Simulation summary

Formula	Symmetry	Method	Remark	Result
N4H14S2O8	P-1, no. 2	r2SCAN+rVV10	-	bulk over shear modulus 2.25; longitudinal sound speed 4.78 km/s; transverse sound speed 2.52 km/s; mean sound speed 2.82 km/s; Debye temperature 422 K; minimum lattice thermal conductivity 1.4 W/(m K)
Ga4HfSc	Immm, no. 71	DFT (r2SCAN)	-	elastic constant (C11) 185 GPa; elastic constant (C12) 88.3 GPa; elastic constant (C13) 66.8 GPa; elastic constant (C22) 122 GPa; elastic constant (C23) 87.2 GPa; elastic constant (C33) 184 GPa
Sn	P6/mmm, no. 191	DFT (r2SCAN)	-	mean Bader charge (Sn) 0.00 e
BaH2At	Fmmm, no. 69	r2SCAN+rVV10 shifted to the HSE06 gap	-	onset of direct absorption at 1 per μm 4.25 eV; calculated onset above band gap 0.57 eV; onset of direct absorption at 10 per μm 4.42 eV; direct absorption at 589 nm 0.00 per μm; efficiency of an ideal solar cell 0.5 μm thick by direct absorption 0.0 %
Ni7Ti3As4	C2/m, no. 12	DFT (r2SCAN)	metallic, and in good metals electrons carry most of the heat	bulk over shear modulus 2.47; longitudinal sound speed 5.98 km/s; transverse sound speed 3.07 km/s; mean sound speed 3.43 km/s; Debye temperature 436 K; minimum lattice thermal conductivity 1.2 W/(m K)
Ga2CuMg3Gd3	P-62m, no. 189	DFT (r2SCAN)	-	net moment 0.00 μB per atom
PdGeTe3	C2/m	hybrid DFT (HSE06)	-	calculated least direct gap 0.68 eV; calculated band gap with spin-orbit coupling 0.53 eV; calculated least direct gap with spin-orbit coupling 0.73 eV
SrYNiO4	I4mm	DFT (r2SCAN)	-	mean spins with what they induce (Ni) 1 μB
InCuCsP6O18	P-1, no. 2	DFT (r2SCAN)	-	energy of formation -2.21 eV per atom
Al4Au2Y3	C2/m, no. 12	DFT (r2SCAN)	-	width of hyperbolic range 0.00 eV; mean interband ε2 from 800 to 2500 nm 38
Cs2RbLuCl6	Fm-3m	r2SCAN+rVV10	-	electrons per atom (filled shells, Cs 5p) 6.0; band centre from the valence band top (filled shells, Cs 5p) -6.18 eV; electrons per atom (filled shells, Rb 4p) 6.0; band centre from the valence band top (filled shells, Rb 4p) -7.99 eV; electrons per atom (filled shells, Lu 5d) 1.8; electrons per atom (filled shells, Lu 4f) 14
ZnPd8Sb2	Immm, no. 71	DFT (r2SCAN)	-	states at Fermi level with spin-orbit coupling 0.28 per eV per atom